Computed values

* wurtzite gallium nitride, vacant gallium site (VGa), charge 0, spin 3/2, about C3v symmetry, nucleus: N with 4 Ga at 1.94 to 1.96 Å, 3.03 Å from the atom with the most spin, mean of 9 alike: hybrid DFT (HSE06) ¹⁴N isotropic hyperfine coupling constant 0.84 MHz, ¹⁴N anisotropic hyperfine constant b (A∥ = a + 2b) 0.61 MHz, C_Q(¹⁴N) 0.07 MHz, Voronoi spin population of the atom 0.031 electrons, s-projected spin magnetization within the atom's PAW sphere 0.001 electrons, net p-electron spin within the atom's projector augmented-wave sphere 0.023 electrons
* beta-silicon nitride, germanium substituting for silicon adjacent to a vacant nitrogen site (GeSi–VN), charge 0, spin 1/2, on the N site with 3 Si at a mean 1.73 Å, about Cs symmetry, nucleus: N with 3 Si at 1.71 to 1.72 Å, 4.69 Å from the atom with the most spin: DD-PBE0 on HSE06 geometries ¹⁴N isotropic hyperfine coupling constant 23.7 MHz, ¹⁴N anisotropic hyperfine constant b (A∥ = a + 2b) 4.24 MHz, C_Q(¹⁴N) -2.08 MHz, Voronoi spin population of the atom 0.082 electrons
* wurtzite AlN in P63mc, N on Al's site, charge -3, spin 1/2, about C1 symmetry, nucleus: N with 4 Al at 1.80 to 2.10 Å, 2.83 Å from the atom with the most spin: DD-PBE0 on HSE06 geometries ¹⁴N isotropic hyperfine coupling constant 4.09 MHz, ¹⁴N anisotropic hyperfine constant b (A∥ = a + 2b) 1.04 MHz, C_Q(¹⁴N) -0.60 MHz, Voronoi spin population of the atom 0.018 electrons
* ordered Hf0.5Zr0.5O2 in Pc, interstitial nitrogen (N_{i}), polar orthorhombic phase, Hf and Zr in alternate (001) planes, charge +2, spin 1/2, about C1 symmetry, nucleus: N with 2 O at 1.31 to 1.37 Å, 1 Zr at 2.16 Å and 1 Hf at 2.37 Å, part of the defect and with the most spin: r²SCAN on HSE06 geometries (remark: in a test radical the isotropic part was over 25% off the all-electron value) ¹⁴N isotropic hyperfine coupling constant 51.5 MHz, ¹⁴N anisotropic hyperfine constant b (A∥ = a + 2b) 36.2 MHz
* sinoite (disilicon dinitride oxide), oxygen-on-nitrogen antisite (ON), charge 0, spin 1/2, about C1 symmetry, nucleus: N with 3 Si at 1.71 to 1.75 Å, 1.75 Å from the atom with the most spin, mean of 2 alike: r²SCAN on HSE06 geometries (remark: this charge is never the stable one; in a test radical the isotropic part was over 25% off the all-electron value) ¹⁴N isotropic hyperfine coupling constant 25.5 MHz, ¹⁴N anisotropic hyperfine constant b (A∥ = a + 2b) 3.02 MHz
* h-boron nitride in P6_3/mmc, interstitial hydrogen (H_{i}), at the measured lattice, charge 0, spin 1/2, about C3v symmetry, nucleus: N with 3 B at 1.45 Å, 2.0 Å from the atom with the most spin: r²SCAN on HSE06 geometries (remark: this charge is never the stable one; in a test radical the isotropic part was over 25% off the all-electron value) ¹⁴N isotropic hyperfine coupling constant 16.9 MHz, ¹⁴N anisotropic hyperfine constant b (A∥ = a + 2b) 4.96 MHz